{"formula": "(001)-oriented Ga24Au9La4 surface", "sg": "C2/m", "xc": "GGA-PBEsol", "work function φ [eV]": 4.44}